When interstitial Tc in diamond cubic Si in Fd-3m (net spin 0 μB at charge +1 and 1 μB at charge 0) is calculated with HISS, the ΔQ (+1/0) is 0.41 amu^½ Å and the largest atom displacement on changing charge state, +1/0 is 0.01 angstrom.
When K on Ga's site in wurtzite GaN in P63mc (net spin 1 μB at charge +1 and 2 μB at charge 0) is calculated with HISS (remark: the spin is unsure; may be a broken-symmetry spin state), the ΔQ (+1/0) is 2.05 amu^½ Å and the largest atom displacement on changing charge state, +1/0 is 0.14 angstrom.
We ran DFT (r2SCAN) on the Ir_Hf defect in monoclinic HfO2 (total spin moment of 0 μB in the -5 charge state and 1 μB in the -6 charge state, with a metastable structure in the -5 charge state) (remark: the same atoms are lower as another defect; an unsure charge correction; one charge would lose its carrier to a band) and found that its ΔQ (-5/-6) is 4.74 amu^½ Å and its largest atom displacement on changing charge state, -5/-6 is 0.38 angstrom.
We ran hybrid DFT (HSE06) on an O vacancy near the interface of amorphous SiO2 on amorphous InGaZnO4 (model 2) (1.8 Å into the amorphous SiO2 from interface 2, at a site bonded to 1 In + 1 Si) (remark: one site in one model; one charge is only metastable; not converged with the cell's size; this method missed its lab check; includes rebonding) and found that its ΔQ (+2/0) is 20.6 amu^½ Å.
When the Te_O defect in monoclinic ZrO2 (3-fold Zr-coordinated O site, mean distance 2.09 Å, total magnetic moment 0 μB for q = +8 and 1 μB for q = +7) is calculated with HISS (remark: it has rearranged away from the named sites; one charge is never the lowest (negative U); an unsure charge correction), the ΔQ (+8/+7) is 7.00 amu^½ Å and the largest atom displacement on changing charge state, +8/+7 is 0.87 angstrom.
When the Al_Si defect in HfSiO4 in I41/amd, No. 141 (total magnetic moment 1 μB for q = 0 and 0 μB for q = -1) is calculated with HISS (remark: the same atoms are lower as another defect), the ΔQ (0/-1) is 3.18 amu^½ Å and the largest atom displacement on changing charge state, 0/-1 is 0.19 angstrom.
When the Fe_i defect in alpha-quartz SiO2 (total spin moment of 3 μB in the +1 charge state and 4 μB in the 0 charge state, with a metastable structure in the +1 charge state) is calculated with hybrid DFT (HSE06), the ΔQ (+1/0) is 13.75 amu^½ Å and the largest atom displacement on changing charge state, +1/0 is 1.33 angstrom.
When the V_In–V_O complex in InGaZnO4 in P2/m, No. 10 (cation-ordered, In site with 6 O neighbours (mean 2.19 Å) and O site with 3 In + 1 Zn neighbours (mean 2.12 Å), moment 1 μB in charge state +2 and 2 μB in charge state +1, metastable configuration at charge +1) is calculated with DFT (r2SCAN) (remark: one charge is never the lowest (negative U); a lower electronic state was found; one charge would lose its carrier to a band), the ΔQ (+2/+1) is 4.55 amu^½ Å and the largest atom displacement on changing charge state, +2/+1 is 0.38 angstrom.
When Ir on Si's site in 4H-SiC in P63mc (on the hexagonal site of Si, net spin 0 μB at charge +1 and 1 μB at charge 0) is calculated with DFT (r2SCAN), the ΔQ (+1/0) is 0.58 amu^½ Å and the largest atom displacement on changing charge state, +1/0 is 0.07 angstrom.
When the Mn_Si defect in zinc-blende SiGe (atomically ordered alloy, net magnetization 2 μB/cell (q = +1), 3 μB/cell (q = 0)) is calculated with HISS (remark: may be a broken-symmetry spin state), the ΔQ (+1/0) is 1.67 amu^½ Å and the largest atom displacement on changing charge state, +1/0 is 0.06 angstrom.
When the V_N defect in β-Si3N4 (3-fold Si-coordinated N site, mean distance 1.73 Å, total magnetic moment 0 μB for q = +3 and 1 μB for q = +2) is calculated with DFT (r2SCAN) (remark: one charge is never the lowest (negative U)), the ΔQ (+3/+2) is 3.87 amu^½ Å and the largest atom displacement on changing charge state, +3/+2 is 0.41 angstrom.
We ran hybrid DFT (HSE06) on interstitial hydrogen near the interface between HfO2 and Si(001) (0.3 Å into the Si from interface 1, the upper (001) face of Si against HfO2, bonded to 1 O at charge +1, bonded to 2 Hf at charge -1) (remark: one site in one model; one charge is only metastable; a lower state of another sort isn't counted; its depth differs with its charge; this method missed its lab check; includes rebonding) and found that its ΔQ (0/-1) is 9.7 amu^½ Å.